Simulation summary

| compound | symmetry | case | theory | remark | result | expt. |
|---|---|---|---|---|---|---|
| tetragonal GdMn2Si2 | I4/mmm | - | DFT (PBEsol) | - | net spin moment 2.1 Bohr magnetons per atom | saturation moment per atom 0.874 μB (ThCr2Si2 type, powder, 4.2 K, at 20 kOe, Faraday method) |
| CaCr2B6 | Immm | Mo substituting for Cr, 1 in 6 | WC | - | density of electronic states g(E) within roughly 0.4 eV on either side of the Fermi level 0.416 states/eV per atom | - |
| hexagonal PuCl3(0001) slab | P63/m | film thickness 8.3 Å | LDA+U | - | max. atomic spin moment ms 4.711 μ_B | - |
| cubic TiAuZn2 | Fm-3m | - | DFT (PBEsol) | without LO-TO splitting | highest Γ-point phonon frequency 242 cm⁻¹ | - |
| trigonal PtSnTa2Se8 | P3m1 | neutral Ta monovacancy (V_Ta) (site 1 of 2), 36 atoms per supercell, pure elements as reference | OFR2 | doubtful: it includes the strain energy of another functional's geometry | formation enthalpy 3.2 eV | - |
| cubic Pd7SiAl8 | Fd-3m | two solute atoms far from each other | DFT (r2SCAN) | - | shortest Si–Si distance 5.299 angstrom | - |
| RuCo | P3m1 | Mn substituting for Co (site 1 of 5), 6.67% Mn | DFT (PBEsol) | doubtful | unit-cell edge length a 2.617 angstrom; length of lattice vector c 20.20 angstrom; mean dopant–neighbour distance over the 12 closest atoms 2.544 angstrom; relative change in volume per atom 0.168 % | - |
| TaRhZn2 | P4mm | neutral Ta vacancy, 32-atom cell, from the pure elements | PET-MAD-S 1.6 (machine-learned potential) | - | formation enthalpy 1.7 eV | - |
| rhombohedral AgCu3Ni2Sn2(11-20) slab | R-3m | film thickness 4.3 Å | DFT (LDA) | - | computed electronic band gap 0.0 eV | - |
| Ba3SiO | Pnma | (001) surface, 11.1 Å film | DFT (r2SCAN) | - | EA 1.5 eV | - |
| In5Bi | R32 | - | DFT (r2SCAN) | - | density of electronic states g(E) within roughly 0.4 eV on either side of the Fermi level 0.443 states/eV per atom | - |
| Co3Zn | P4/mmm | (110) surface, 3.6 Å film | hybrid DFT (HSE06) | - | work function 4.2 eV | - |
| cubic Rh7Co | Fm-3m | Ni substitutional on Co (Ni_Co), on 1 of 4 sublattice sites | MS0 | not the ground state; doubtful: it includes the strain energy of another functional's geometry | substitution energy 0.4 eV | - |
| tetragonal TiNb2Al2 | P4/mbm | Mn substitutional on Ti (Mn_Ti), on 1 of 6 sublattice sites | DFT (r2SCAN) | - | density of electronic states g(E) within roughly 0.4 eV on either side of the Fermi level 0.725 states/eV per atom; near-EF spin polarization 2.29 %; max. atomic spin moment ms 3.897 μ_B | - |
| cubic Pd3In | Pm-3m | Cu substitutional on In (Cu_In), Cu doping level: 12.5% | BEEF-vdW | - | density of electronic states g(E) within roughly 0.4 eV on either side of the Fermi level 0.848 states/eV per atom | - |
| epsilon-Ti2N | P42/mnm | (101) surface, 10.2 Å film | hybrid DFT (HSE06) | - | computed electronic band gap 0.0 eV | - |
| spinel SnGe2N4 | - | - | DFT (PBEsol) | - | hole effective mass (harmonic mean over directions) 0.907 m0; Hill-averaged shear modulus GH 123.6 GPa; VRH-averaged elastic modulus E 309.9 GPa; c11 299.9 GPa; c12 164.6 GPa; c44 184.8 GPa | - |
| hexagonal HfPdAs(10-10) slab | P-62m | film thickness 17.2 Å | hybrid DFT (HSE06) | - | density of electronic states g(E) within roughly 0.2 eV on either side of the Fermi level 0.466 states/eV per atom | - |
| AgZnCdTlS4 | I-4 | - | MACE-MPA-0 (machine-learned potential) | - | E_form -0.4 eV/atom | - |
| tetragonal YTaGe | P4/nmm | Ga substitutional on Ge (Ga_Ge), on 1 of 8 sublattice sites | hybrid DFT (HSE06) | - | substitution energy 0.8 eV | - |
| TaAu2Cu | P4/mmm | - | DFT (r2SCAN) | - | unit-cell edge length a 2.933 angstrom; length of lattice vector c 7.391 angstrom | - |
| tetragonal Sc3ZrSb2 | P-4m2 | neutral Zr-on-Sb antisite defect (Zr_Sb), 24-atom host supercell | DFT (r2SCAN) | - | density of electronic states g(E) within roughly 0.4 eV on either side of the Fermi level 0.835 states/eV per atom | - |
| hexagonal CaHg2(11-20) slab | P6/mmm | film thickness 4.9 Å | hybrid DFT (HSE06) | doubtful: it includes the strain energy of another functional's geometry | surface formation energy 0.6 J m-2 | - |
| monoclinic CoCu2Al4(010) slab | Cm | film thickness 6.9 Å | hybrid DFT (HSE06) | - | density of electronic states g(E) within roughly 0.2 eV on either side of the Fermi level 0.350 states/eV per atom | - |